Simulation summary

Q: What does r2SCAN on r2SCAN+rVV10 geometries give for a freestanding AlN thin film with (10-10) orientation and 6 cation layers derived from the wurtzite structure (P63mc) (3x2 cell, bare film, Lu-doped at 1 Al sites, cell area 92 Å², dopants in the central layers) (remark: not checked against measurements)?
A: The solution energy (taking up rock-salt LuN and giving off wurtzite AlN) is 1.681 eV per Lu and the magnitude of the change on doping in the vacuum-level step is 0.07 eV.